## Ba4AsBr5 (space group Immm), (100) surface, 9.7 Å film
PBEsol results
surface energy: 0.4 J/m²

## TaLiO2 (space group P6_3/mmc, #194), (11-20) facet, film thickness 5.8 Å
SevenNet-0 (machine-learned potential) results
surface energy: 1.5 J/m²

## Ni2PdCoFe4 (space group I4mm, #107), (100) facet, film thickness 5.4 Å
PET-OMat-S (machine-learned potential) results
surface energy: 2.3 J/m²

## YScSe2 (space group R3m), (11-20) surface, 3.8 Å film
LDA results
remark: doubtful: it includes the strain energy of another functional's geometry
surface energy: 1.0 J/m²

## Mo2Ta5 (space group I4/mmm, #139), (100) facet, film thickness 4.8 Å
EAM (force field) results
surface energy: 2.4 J/m²

## AuNb3 (space group P4/mmm, #123), (110) facet, film thickness 4.8 Å
r2SCAN results
surface energy: 1.9 J/m²

## α-cristobalite SiO2 (space group P41212), (001) surface, 8.8 Å film
SCAN+rVV10 results
remark: doubtful: it includes the strain energy of another functional's geometry
surface energy: 2.2 J/m²
measured: SiO2 (phase not stated): mean surface energy 0.2577 J/m² (powder, filler surface in air, sum of dispersion and polar components, gravimetric wetting measurement)

## Cu4PdMg5 (space group P4/mmm, #123), (110) facet, film thickness 8.8 Å
SOGGA results
remark: doubtful: it includes the strain energy of another functional's geometry
surface energy: 1.2 J/m²

## CsBH4 (space group F-43m, #216), (001) facet, film thickness 14.4 Å
HSE06 results
surface energy: 0.1 J/m²

## IrPt2 (space group P-3m1), (10-10) surface, 12.0 Å film
MS0 results
remark: doubtful: it includes the strain energy of another functional's geometry
surface energy: 2.3 J/m²

## CoCu2Sr2O2S2 (space group I4/mmm, #139), (100) facet, film thickness 5.7 Å
MACE-MPA-0 (machine-learned potential) results
surface energy: 0.7 J/m²

## HfSbTe (space group Immm, #71), (100) facet, film thickness 9.6 Å
r2SCAN+rVV10 results
remark: doubtful: it includes the strain energy of another functional's geometry
surface energy: 1.3 J/m²

## ZrNH (space group F-43m, #216), (110) facet, film thickness 3.5 Å
PET-MAD-S 1.6 (machine-learned potential) results
surface energy: 1.4 J/m²

## Ni4Pt5 (space group C2/m, #12), (001) facet, film thickness 7.6 Å
MEAM (force field) results
surface energy: 1.8 J/m²

## ZrPS (space group P4/nmm, #129), (100) facet, film thickness 8.9 Å
mBEEF results
remark: doubtful: it includes the strain energy of another functional's geometry
surface energy: 1.0 J/m²

## ZnPtSr (space group P-6m2, #187), (11-20) facet, film thickness 8.6 Å
r2SCAN results
surface energy: 0.9 J/m²